Simulation summary

DFT (r2SCAN) run on Fe4Co8Ga3Si (Pm-3m, #221) finished: theoretical density = 8.583 g/cm³, mean nearest-neighbor separation = 2.426 Å, unit-cell edge length a = 5.650 Å, mean Ga-site bond distance (CN = 8) = 2.460 Å
DFT-PBEsol run on Rb2Li2ZrS4 (C222, #21) finished: theoretical density = 2.833 g/cm³, mean nearest-neighbor separation = 2.660 Å, unit-cell edge length a = 6.015 Å, b-axis length = 13.15 Å, c-axis lattice parameter = 5.991 Å, mean S-site bond distance (CN = 3) = 2.465 Å
DFT-PBEsol run on TlNa2Bi (Pmmn) finished: theoretical density = 6.935 g/cm³, mean nearest-neighbor separation = 3.265 Å, unit-cell edge length a = 5.318 Å, b-axis length = 7.543 Å, c-axis lattice parameter = 5.484 Å, mean Tl-site bond distance (CN = 16) = 3.723 Å
DFT (r2SCAN) run on Ga4As3Bi (P-43m, #215) finished: theoretical density = 5.946 g/cm³, mean nearest-neighbor separation = 2.511 Å, unit-cell edge length a = 5.839 Å